DFT results

1. RuFe5Pt2 [Cmmm], +0.75% shear strain between [100] and [010]: PBE magnetic moment 1.67 Bohr magnetons per atom
2. NiV2 [Fm-3m]: RPBE (remark: without LO-TO splitting) highest phonon wavenumber at q = 0 (without LO–TO splitting) 198 1/cm